DFT results

According to transition-state theory on optB88-vdW//r2SCAN+rVV10, the reaction Hf(OiPr)4 → HfC12H28O4(H)* (in which the surface's Si-H bond parts, with what it took from the surface in brackets; Hf(OiPr)4 = tetraisopropoxohafnium) on Si(100)-(2×1), with one H on each dimer atom (2.36 nm² cell, gas at 10 Pa) (remark: r2SCAN+rVV10 missed its lab check on sticking probabilities; with estimated vibrations) has a log10 of the rate constant of the reaction from the adsorbed state in s⁻¹ (250 °C) of 2.9. At the transition-state theory on HSE06-D3(BJ)//r2SCAN+rVV10 level, the reaction O-H* + Hf(NMe2)4 → O-Hf(NMe2)3* + HNMe2 (Hf(NMe2)4 = tetrakis(dimethylamido)hafnium) at a full inhibitor layer of butanoic acid (bound by nPrCOOH + OH* → C4H7O2* + H2O; 5.0 per nm²) on amorphous HfO2 surface with an OH density of 6.7 nm⁻² (1.19 nm² cell, gas at 10 Pa) (remark: not checked against measurements; from a constrained structure, not a true saddle; one patch of a glass that a learned potential made; with estimated vibrations) shows a log10 of the rate constant of the reaction from the adsorbed state in s⁻¹ (250 °C) of -49.6. According to transition-state theory on rev-vdW-DF2//r2SCAN+rVV10, the reaction Hf(OiPr)4 → Hf(OiPr)3* + OiPr* (Hf(OiPr)4 = tetraisopropoxohafnium) at a full inhibitor layer of aniline (bound by aniline → C6H6N* + ½ H2; 2.7 per nm²) on clean tungsten (110) surface (1.48 nm² cell, gas at 10 Pa) (remark: not checked against measurements; with estimated vibrations) has a log10 of the rate constant of the reaction from the adsorbed state in s⁻¹ (250 °C) of -4.3. According to transition-state theory on rev-vdW-DF2//r2SCAN+rVV10, the reaction [C2H5O]* + Mo(CO)6 → [C2H5O]Mo(CO)5* + CO at a full inhibitor layer of ethanol (bound by EtOH → C2H5O* + ½ H2; 6.7 per nm²) on clean (100)-oriented TiN surface (1.78 nm² cell, gas at 10 Pa) (remark: not checked against measurements; from a constrained structure, not a true saddle; its electronic state is in doubt; with estimated vibrations) has a log10 of the rate constant of the reaction from the adsorbed state in s⁻¹ (250 °C) of -32.0. At the transition-state theory on ωB97M-V//r2SCAN+rVV10 level, the reaction F* + Hf(MeCp)2Me(OMe) → OMe* + Hf(MeCp)2MeF (Hf(MeCp)2Me(OMe) = methoxo(methyl)bis(methylcyclopentadienyl)hafnium) on amorphous SiO2 bearing 4.1 fluorine atoms per square nanometer (1.45 nm² cell, gas at 10 Pa) (remark: r2SCAN+rVV10 missed its lab check on sticking probabilities; a higher saddle may lie on the way; an unconfirmed saddle; from a constrained structure, not a true saddle; one patch of a glass that a learned potential made; the adsorbed molecule has a nearly broken bond; the slab has a lower form) shows a log10 of the rate constant of the reaction from the adsorbed state in s⁻¹ (250 °C) of 6.6. At the transition-state theory on HSE06-D3(BJ)//r2SCAN+rVV10 level, the reaction [C2H5O]* + Mo(NtBu)2(NMe2)2 → NMe2* + [C2H5O]Mo(NtBu)2(NMe2) (Mo(NtBu)2(NMe2)2 = bis(tert-butylimido)bis(dimethylamido)molybdenum) at a full inhibitor layer of ethanol (bound by EtOH + OH* → C2H5O* + H2O; 5.4 per nm²), less one molecule per cell, on amorphous Al2O3 with 7.2 OH per nm² (1.11 nm² cell, gas at 10 Pa) (remark: not checked against measurements; crowded by its periodic images; from a constrained structure, not a true saddle; one patch of a glass that a learned potential made; the constraint may raise the top; the slab has a lower form; with estimated vibrations) shows a log10 of the rate constant of the reaction from the adsorbed state in s⁻¹ (250 °C) of -9.4. According to transition-state theory on optB88-vdW//r2SCAN+rVV10, the reaction MoO2(acac)* + H2 → MoHO(OH)(acac)* on amorphous MoO3 with 4.1 OH per nm² (a model of molybdenum's native oxide), carrying the product of O-H* + MoO2(acac)2 → O-MoO2(acac)* + Hacac (1.46 nm² cell, gas at 10 Pa) (remark: not checked against measurements; a structure isn't fully relaxed; one patch of a glass that a learned potential made; the precursor's own reaction is doubtful; with estimated vibrations) has a log10 of the rate constant of the reaction from the adsorbed state in s⁻¹ (250 °C) of -6.6. According to transition-state theory on optB88-vdW//r2SCAN+rVV10, the reaction MoCl5 → MoCl4* + Cl* at a full inhibitor layer of aniline (bound by aniline → aniline*; 1.3 per nm²) on clean iridium (111) surface (1.59 nm² cell, gas at 10 Pa) (remark: not checked against measurements; with estimated vibrations) has a log10 of the rate constant of the reaction from the adsorbed state in s⁻¹ (400 °C) of 9.8. According to transition-state theory on rev-vdW-DF2//r2SCAN+rVV10, the reaction Si2H6 → SiH3* + SiH3* on clean p(2×2)-reconstructed Ge(100) surface with asymmetric dimers (1.28 nm² cell, gas at 10 Pa) (remark: this method missed its lab check on sticking probabilities; a higher saddle may lie on the way; a lower path may exist; an unconfirmed saddle; with estimated vibrations) has a log10 of the rate constant of the reaction from the adsorbed state in s⁻¹ (250 °C) of 3.8. According to transition-state theory on rev-vdW-DF2//r2SCAN+rVV10, the reaction Hf(NMe2)4 → C8H23HfN4* + H* (by C-H scission; Hf(NMe2)4 = tetrakis(dimethylamido)hafnium) at a full inhibitor layer of pyridine (bound by pyridine → C5H4N* + H*; 3.8 per nm²), less one molecule per cell, on bare C54-phase TiSi2(001) (1.57 nm² cell, gas at 10 Pa) (remark: not checked against measurements; from a constrained structure, not a true saddle; its electronic state is in doubt; the slab has a lower form; with estimated vibrations) has a log10 of the rate constant of the reaction from the adsorbed state in s⁻¹ (250 °C) of -8.0, a log10 of the reverse rate constant in s⁻¹ (250 °C) of 4.2 and a log10 of the reaction probability per collision (250 °C) of -20.2. At the transition-state theory on optB88-vdW//r2SCAN+rVV10 level, the reaction Ge-H* + MoO2Cl2 → Ge-(MoO2Cl2·H)* on H/Si0.5Ge0.5(100)-(2×1) (two H per dimer, one on each atom) (1.22 nm² cell, gas at 10 Pa) (remark: r2SCAN+rVV10 missed its lab check on sticking probabilities; one random arrangement of the alloy; with estimated vibrations) shows a log10 of the rate constant of the reaction from the adsorbed state in s⁻¹ (250 °C) of 3.7. According to transition-state theory on optB88-vdW//r2SCAN+rVV10, the reaction Ru(EtCp)2 → Ru(EtCp)* + EtCp* (Ru(EtCp)2 = bis(ethylcyclopentadienyl)ruthenium) at a full inhibitor layer of butanoic acid (bound by nPrCOOH → C4H7O2* + ½ H2; 6.1 per nm²), less one molecule per cell, on clean copper (111) surface (1.48 nm² cell, gas at 10 Pa) (remark: not checked against measurements; a surface atom is drawn up, over an unknown barrier; from a constrained structure, not a true saddle; the inhibitors move aside, over an unknown barrier; with estimated vibrations) has a log10 of the rate constant of the reaction from the adsorbed state in s⁻¹ (250 °C) of -25.9. According to transition-state theory on rev-vdW-DF2//r2SCAN+rVV10, the reaction HfCp2Me2 → C12H15Hf* + H* (by C-H scission; HfCp2Me2 = bis(cyclopentadienyl)dimethylhafnium) on clean molybdenum (110) surface (1.12 nm² cell, gas at 10 Pa) (remark: this method missed its lab check on sticking probabilities; a lower path may exist; other bonds change too; the adsorbed molecule has a nearly broken bond; the saddle may be that of another motion; with estimated vibrations) has a log10 of the rate constant of the reaction from the adsorbed state in s⁻¹ (250 °C) of 2.7. According to transition-state theory on HSE06-D3(BJ)//r2SCAN+rVV10, the reaction [C4H9S]* + Ru(tmm)(CO)3 → [C4H9S]Ru(tmm)(CO)2* + CO (Ru(tmm)(CO)3 = tricarbonyl(trimethylenemethane)ruthenium) at a full inhibitor layer of butanethiol (bound by BuSH + OH* → C4H9S* + H2O; 5.8 per nm²) on (0001) facet of hexagonal La2O3 bearing 10.0 hydroxyl (OH) groups per square nanometer (1.20 nm² cell, gas at 10 Pa) (remark: not checked against measurements; from a constrained structure, not a true saddle; the slab has a lower form; the surface has many forms, and lower ones may exist; with estimated vibrations) has a log10 of the rate constant of the reaction from the adsorbed state in s⁻¹ (250 °C) of -48.6. According to transition-state theory on rev-vdW-DF2//r2SCAN+rVV10, the reaction TiI4 → TiI3* + I* at a full inhibitor layer of butanethiol (bound by BuSH → C4H9S* + ½ H2; 5.7 per nm²) on bare Ru(0001) (1.57 nm² cell, gas at 10 Pa) (remark: not checked against measurements; from a constrained structure, not a true saddle; its electronic state is in doubt; the inhibitors move aside, over an unknown barrier; the top may be a constrained point on the way into the layer; with estimated vibrations) has a log10 of the rate constant of the reaction from the adsorbed state in s⁻¹ (400 °C) of -19.4. At the transition-state theory on rev-vdW-DF2//r2SCAN+rVV10 level, the reaction [C7H5O2]* + MoO2Cl2 → Cl* + [C7H5O2]MoO2Cl at a full inhibitor layer of benzoic acid (bound by PhCOOH + NH2* → C7H5O2* + NH3; 4.3 per nm²), less one molecule per cell, on NH2/NH-terminated amorphous Si3N4 (4.3 NH2/nm², 4.3 NH/nm²) (1.16 nm² cell, gas at 10 Pa) (remark: not checked against measurements; an unconfirmed saddle; its edge-sharing tetrahedra may be unusually reactive; one patch of a glass that a learned potential made; the slab has a lower form; with estimated vibrations) shows a log10 of the rate constant of the reaction from the adsorbed state in s⁻¹ (400 °C) of -2.2. At the transition-state theory on optB88-vdW//r2SCAN+rVV10 level, the reaction Mo(CO)2(NO)* + H2 → MoH(CO)2(NO)* + H* (with that H on an atom that held the fragment) on amorphous WO3 with 4.1 OH per nm² (a model of tungsten's native oxide), carrying the product of O-H* + Mo(MeCp)(CO)2(NO) → O-Mo(CO)2(NO)* + MeCpH (1.46 nm² cell, gas at 10 Pa) (remark: not checked against measurements; a lower path may exist; includes a rearrangement of the surface; one patch of a glass that a learned potential made; the path was followed in a higher electronic state; the precursor's own reaction is doubtful; with estimated vibrations) shows a log10 of the rate constant of the reaction from the adsorbed state in s⁻¹ (250 °C) of 1.1. According to transition-state theory on ωB97M-V//r2SCAN+rVV10, the reaction N-H* + Mo(PhEt)2 → N-Mo(PhEt)(PhEt·H)* (Mo(PhEt)2 = bis(ethylbenzene)molybdenum) on amorphous Si2N2O slab bearing NH2 (1.7 nm⁻²), OH (3.4 nm⁻²) and NH (3.4 nm⁻²) (1.18 nm² cell, gas at 10 Pa) (remark: r2SCAN+rVV10 missed its lab check on sticking probabilities; a lower path may exist; crowded by its periodic images; its edge-sharing tetrahedra may be unusually reactive; one patch of a glass that a learned potential made; the slab has a lower form; with estimated vibrations) has a log10 of the rate constant of the reaction from the adsorbed state in s⁻¹ (250 °C) of -13.1. According to transition-state theory on rev-vdW-DF2//r2SCAN+rVV10, the reaction Mo(PhEt)2 → C16H19Mo* + H* (by C-H scission, with the H going to the surface's N; Mo(PhEt)2 = bis(ethylbenzene)molybdenum) on bare TaN(100), cubic phase, distorted (1.54 nm² cell, gas at 10 Pa) (remark: this method missed its lab check on sticking probabilities; a higher saddle may lie on the way; a structure isn't fully relaxed; its electronic state is in doubt; the adsorbed molecule has a nearly broken bond; the ideal slab's distortion is peculiar to this cell; with estimated vibrations) has a log10 of the rate constant of the reaction from the adsorbed state in s⁻¹ (250 °C) of 8.2. At the transition-state theory on optB88-vdW//r2SCAN+rVV10 level, the reaction Ru(tmm)(CO)3 → Ru(tmm)(CO)2* + CO (Ru(tmm)(CO)3 = tricarbonyl(trimethylenemethane)ruthenium) at a full inhibitor layer of butanethiol (bound by BuSH + OH* → C4H9S* + H2O; 5.7 per nm²), less one molecule per cell, on wurtzite CoO(0001) with 5.7 bridging OH per nm² (a model of cobalt's native oxide) (1.40 nm² cell, gas at 10 Pa) (remark: not checked against measurements; a higher saddle may lie on the way; this method nearly closes the oxide's gap; with estimated vibrations) shows a log10 of the rate constant of the reaction from the adsorbed state in s⁻¹ (250 °C) of -18.7.